First-principles data

| crystal | space group | system | method | remark | energy of formation [eV] |
|---|---|---|---|---|---|
| ordered Cd0.625Zn0.375S0.875Se0.125 | P3m1 | neutral antisite selenium on the sulfur sublattice (Se(S)) (site 7 of 7), 48-atom supercell, referenced to the pure elements | hybrid DFT (HSE06) | doubtful: it includes the strain energy of another functional's geometry | 0.10 |
| Y4Rh3Pt | P4/mmm | neutral rhodium vacancy (V(Rh)) (site 3 of 3), 32-atom supercell, referenced to the pure elements | PET-MAD-S 1.6 (machine-learned potential) | - | 1.69 |
| CoPtNi6 | P-6m2 | neutral H interstitial, 24-atom cell, from the pure elements | PET-OMat-S (machine-learned potential) | - | 0.07 |
| SrAg2InGa | Imm2 | neutral gallium self-interstitial (Ga(i)), 25-atom supercell, referenced to the pure elements | MS-B86bl | doubtful: it includes the strain energy of another functional's geometry | 0.88 |
| Ce4Fe3B6 | R-3m | neutral Fe vacancy (6-fold site), 52-atom cell, from the pure elements | MACE-MPA-0 (machine-learned potential) | - | 2.33 |
| Nb3WMo4 | P4/mmm | neutral Nb vacancy (site 1 of 2), 32-atom cell, from the pure elements | r²SCAN+SOC | doubtful: it includes the strain energy of another functional's geometry | 4.91 |
| Y3ScIn4N8 | Cm | neutral nitrogen vacancy (V(N)) (next to 4 In and 2 Y), 32-atom supercell, referenced to the pure elements | DFT (r2SCAN) | - | 2.36 |
| TaSn3Se8 | P-3m1 | neutral tin vacancy (V(Sn)) (site 2 of 2), 36-atom supercell, referenced to the pure elements | vdW-DF-C09 | doubtful: it includes the strain energy of another functional's geometry | 4.13 |
| Mo2Ir3B5 | Imm2 | neutral iridium vacancy (V(Ir)) (4-fold site), 50-atom supercell, referenced to the pure elements | PET-OMat-S (machine-learned potential) | - | 3.02 |
| YNiP | P6_3/mmc | neutral carbon interstitial (C(i)), 36-atom supercell, referenced to the pure elements | DFT (r2SCAN) | - | 1.75 |
| InGa2TeSe2 | P1 | neutral Te vacancy (next to 3 Ga), 36-atom cell, from the pure elements | rVV10 | - | 1.90 |
| Ba4CaSn3O12 | Im-3m | neutral oxygen vacancy (V(O)) (next to 1 Ca and 1 Sn), 40-atom supercell, referenced to the pure elements | MACE-MPA-0 (machine-learned potential) | - | -0.12 |
| Fr3As | P6_3/mmc | neutral hydrogen interstitial (H(i)), 24-atom supercell, referenced to the pure elements | hybrid DFT (HSE06) | doubtful: it includes the strain energy of another functional's geometry | 0.47 |
| LiSnAs | R-3m | neutral tin vacancy (V(Sn)), 24-atom supercell, referenced to the pure elements | DFT (r2SCAN) | doubtful | 1.29 |
| HfZrMnFe | F-43m | neutral antisite zirconium on the iron sublattice (Zr(Fe)), 32-atom supercell, referenced to the pure elements | DFT-PBEsol | - | 1.66 |
| NbIr7 | Fm-3m | neutral Nb vacancy, 32-atom cell, Nb-rich | DFT-PBEsol | doubtful | 3.17 |
| BaFe2Al9 | P6/mmm | neutral carbon interstitial (C(i)), 24-atom supercell, referenced to the pure elements | hybrid DFT (HSE06) | doubtful: it includes the strain energy of another functional's geometry | 2.22 |
| MgHfRhGa | F-43m | neutral gallium vacancy (V(Ga)), 32-atom supercell, referenced to the pure elements | PET-OMAD-S (machine-learned potential) | - | 1.18 |
| Sc4AsTe4 | C2/m | neutral scandium vacancy (V(Sc)) (next to 2 As and 4 Te), 27-atom supercell, referenced to the pure elements | r²SCAN+SOC | doubtful: it includes the strain energy of another functional's geometry | 2.77 |
| Y2HfIr3 | P4/mmm | neutral antisite hafnium on the yttrium sublattice (Hf(Y)), 24-atom supercell, referenced to the pure elements | OFR2 | doubtful: it includes the strain energy of another functional's geometry | 0.15 |
| Ba2AgAuAs2 | P-6m2 | neutral gold vacancy (V(Au)), 24-atom supercell, referenced to the pure elements | DFT (r2SCAN) | - | 0.90 |
| ordered Ga0.4Al0.6As | C2 | neutral antisite arsenic on the aluminum sublattice (As(Al)) (site 2 of 2), 40-atom supercell, referenced to the pure elements | hybrid DFT (HSE06) | doubtful: it includes the strain energy of another functional's geometry | 2.84 |
| double perovskite Cs2NaInBr6 | - | neutral bromine vacancy (V(Br)), 30-atom supercell, referenced to the pure elements | hybrid DFT (HSE06) | doubtful: it includes the strain energy of another functional's geometry | 2.64 |
| Ga6Al2N7P | P3m1 | neutral Ga vacancy (site 4 of 6), 48-atom cell, from the pure elements | hybrid DFT (HSE06) | doubtful: it includes the strain energy of another functional's geometry | 5.23 |